First-principles data

Calculations on tetragonal ScZr$_2$TiO (P4/mmm, no. 123) with r2SCAN+SOC yield an orbital moments (spins along a, Ti) of -0.024 μB. With r2SCAN+SOC, we obtain for KPrTe2 (R-3m) a undoped Seebeck coefficient (a, 600 K) of 16 μV/K.